- ZrHfSe4 [P21/m, monoclinic], ε_[100] = -3%, uniaxial: SevenNet-l3i5 (machine-learned potential) strain energy per atom 4.064 meV per atom, uniaxial normal stress (compression negative) -1.830 GPa
- Ga4N3P [P3m1, trigonal], biaxial ε∥ = -4.5%, (10-10) plane: PET-OMat-S (machine-learned potential) strain energy per atom 48.12 meV per atom, mean in-plane normal stress in the tension-positive convention -13.02 GPa
- CuNaSe [P4/nmm, tetragonal], ε_[110] = -1.2%, uniaxial: PBEsol strain energy per atom 0.441 meV per atom
- alpha-Zn3P2, biaxial ε∥ = -1%, (100) plane: PBE0@PBE calculated band gap 1.62 eV [measured: unstrained Zn3P2 (P42/nmc): band gap = 1.5 eV (300 K, direct)]